DFT results

| crystal | case | theory | remark | ¹⁷O NMR quadrupolar coupling parameter C_Q [MHz] | electric field gradient asymmetry parameter |
|---|---|---|---|---|---|
| a-In–Ga–Zn–O with cation ratio In:Ga:Zn = 2:1:1 | O atom (neighbours Zn at 2.01 Å (which has 4 O), In at 2.08 Å (5 O), In at 2.09 Å (5 O); 2.56 Å from the defect) at an O vacancy holding one H (charge +1; as H on metal; the missing O was bonded to 1 In and 2 Ga; nearest metals Ga at 1.8 Å, In at 2.0 Å, Ga at 2.7 Å, Zn at 3.2 Å and In at 3.3 Å) | r2SCAN | such values missed their lab check; a learned potential made the glass | 3.67 | 0.64 |
| a-In–Ga–Zn–O with cation ratio In:Ga:Zn = 5:1:3 | O atom (bonded to 3 In; 2.77 Å from the defect) at an O vacancy holding two H (charge +2; as one H on metal and a hydroxyl; the missing O was bonded to 3 In and 1 Zn; nearest metals In at 2.0 Å, In at 2.5 Å, In at 2.6 Å, Zn at 2.6 Å and In at 3.6 Å) | r2SCAN | such values missed their lab check; a learned potential made the glass | 6.25 | 0.42 |